{"formula": "NaH(100) on a Si(111) substrate, fit 3", "xc": "r2SCAN+rVV10 with HSE06 band edges", "valence band offset of NaH with respect to Si [eV]": -1.41, "conduction band offset of NaH with respect to Si [eV]": 2.37}
{"formula": "cubic SrZrO3(110) on an InP(110) substrate", "xc": "r2SCAN+rVV10 with HSE06 band edges", "valence band offset of SrZrO3 with respect to InP [eV]": -2.85, "conduction band offset of SrZrO3 with respect to InP [eV]": 0.613}
{"formula": "P63mc CdS(0001)B on F-43m InP(111)A, fit 2", "lab value": "the interface of CdS with InP: conduction band offset 0.56 eV (InP's edge is the higher); the interface of InP with CdS: valence band offset 0.77 eV (InP's edge is the higher, (110) face, crystalline CdS on InP(110), photoemission)", "xc": "r2SCAN+rVV10 with HSE06 band edges", "valence band offset of CdS with respect to InP [eV]": -1.20, "conduction band offset of CdS with respect to InP [eV]": -0.395}
{"formula": "Cu2ZnGeS4(001) on a tetragonal ZrO2(001) substrate", "xc": "r2SCAN+rVV10 with HSE06 band edges", "valence band offset of Cu2ZnGeS4 with respect to ZrO2 [eV]": 3.79, "conduction band offset of Cu2ZnGeS4 with respect to ZrO2 [eV]": -0.243}
{"formula": "GaSb(110) on an InP(110) substrate", "xc": "r2SCAN+rVV10 with HSE06 band edges", "valence band offset of GaSb with respect to InP [eV]": 1.08, "conduction band offset of GaSb with respect to InP [eV]": 0.311}
{"formula": "CaCd2As2(0001) on a MgSe(100) substrate", "xc": "r2SCAN+rVV10 with HSE06 band edges", "valence band offset of CaCd2As2 with respect to MgSe [eV]": 1.42, "conduction band offset of CaCd2As2 with respect to MgSe [eV]": -0.210}
{"formula": "SrSe(100) on a SrS2(001) substrate", "xc": "r2SCAN+rVV10 with HSE06 band edges", "valence band offset of SrSe with respect to SrS2 [eV]": 1.35, "conduction band offset of SrSe with respect to SrS2 [eV]": 1.92}
{"formula": "BaI2(100) on a cubic LaAlO3(100) substrate", "xc": "r2SCAN+rVV10 with HSE06 band edges", "valence band offset of BaI2 with respect to LaAlO3 [eV]": 0.591, "conduction band offset of BaI2 with respect to LaAlO3 [eV]": -0.381}
{"formula": "P6/mmm Li3N(10-10) on P42/mbc PdSe(100)", "xc": "r2SCAN+rVV10 with HSE06 band edges", "valence band offset of Li3N with respect to PdSe [eV]": 0.0308, "conduction band offset of Li3N with respect to PdSe [eV]": 1.13}
{"formula": "LaGaO3(100) on a Cu3VSe4(110) substrate", "xc": "r2SCAN+rVV10 with HSE06 band edges", "valence band offset of LaGaO3 with respect to Cu3VSe4 [eV]": -2.44, "conduction band offset of LaGaO3 with respect to Cu3VSe4 [eV]": 1.36}
{"formula": "CdZnTe2(100) [zincblende (110)] on a cubic CdSe(110) substrate", "xc": "r2SCAN+rVV10 with HSE06 band edges", "valence band offset of CdZnTe2 with respect to CdSe [eV]": 0.749, "conduction band offset of CdZnTe2 with respect to CdSe [eV]": 0.888}
{"formula": "Fm-3m BaO(100) on R-3c Ba3W2O9(01-12)", "xc": "r2SCAN+rVV10 with HSE06 band edges", "valence band offset of BaO with respect to Ba3W2O9 [eV]": 2.17, "conduction band offset of BaO with respect to Ba3W2O9 [eV]": 0.471}
{"formula": "BaSnO3(100) on a LiF(100) substrate", "xc": "r2SCAN+rVV10 with HSE06 band edges", "valence band offset of BaSnO3 with respect to LiF [eV]": 2.83, "conduction band offset of BaSnO3 with respect to LiF [eV]": -6.43}
{"formula": "Se(10-10) on a SrAgP(0001) substrate", "xc": "r2SCAN+rVV10 with HSE06 band edges", "valence band offset of Se with respect to SrAgP [eV]": -0.384, "conduction band offset of Se with respect to SrAgP [eV]": 0.248}
{"formula": "Pnma Sr3GeO(100) on Pn-3m Cu2O(110)", "xc": "r2SCAN+rVV10 with HSE06 band edges", "valence band offset of Sr3GeO with respect to Cu2O [eV]": 1.78, "conduction band offset of Sr3GeO with respect to Cu2O [eV]": 0.486}
{"formula": "SiS2(010) on a PbS(100) substrate", "xc": "r2SCAN+rVV10 with HSE06 band edges", "valence band offset of SiS2 with respect to PbS [eV]": -2.57, "conduction band offset of SiS2 with respect to PbS [eV]": 0.867}
{"formula": "F-43m ScPdSb(110) on Fm-3m Xe(100), fit 2", "xc": "r2SCAN+rVV10 with HSE06 band edges", "valence band offset of ScPdSb with respect to Xe [eV]": 5.12, "conduction band offset of ScPdSb with respect to Xe [eV]": -1.45}
{"formula": "Se(10-10) on a RbO(013) substrate, fit 2", "xc": "r2SCAN+rVV10 with HSE06 band edges", "valence band offset of Se with respect to RbO [eV]": -0.449, "conduction band offset of Se with respect to RbO [eV]": -2.37}
{"formula": "BeSe(100) on a SrO(100) substrate", "xc": "r2SCAN+rVV10 with HSE06 band edges", "valence band offset of BeSe with respect to SrO [eV]": 2.00, "conduction band offset of BeSe with respect to SrO [eV]": 0.556}
{"formula": "SrTiO3(100) on a SrBi2Ta2O9(100) substrate", "xc": "r2SCAN+rVV10 with HSE06 band edges", "valence band offset of SrTiO3 with respect to SrBi2Ta2O9 [eV]": 0.120, "conduction band offset of SrTiO3 with respect to SrBi2Ta2O9 [eV]": -0.280}
{"formula": "Pm-3m Ca3SnO(100) on Fm-3m SrTe(100)", "xc": "r2SCAN+rVV10 with HSE06 band edges", "valence band offset of Ca3SnO with respect to SrTe [eV]": 3.01, "conduction band offset of Ca3SnO with respect to SrTe [eV]": 1.06}
{"formula": "tetragonal HfO2(101) on a RbDyS2(0001) substrate", "xc": "r2SCAN+rVV10 with HSE06 band edges", "remark": "4f levels left out", "valence band offset of HfO2 with respect to RbDyS2 [eV]": -5.54, "conduction band offset of HfO2 with respect to RbDyS2 [eV]": -2.37}
{"formula": "CdTe(110) on a CaO(100) substrate, fit 2", "xc": "r2SCAN+rVV10 with HSE06 band edges", "valence band offset of CdTe with respect to CaO [eV]": 0.874, "conduction band offset of CdTe with respect to CaO [eV]": -3.15}
{"formula": "hexagonal CdSe(0001)A on a Xe(111) substrate", "xc": "r2SCAN+rVV10 with HSE06 band edges", "valence band offset of CdSe with respect to Xe [eV]": 2.40, "conduction band offset of CdSe with respect to Xe [eV]": -3.11}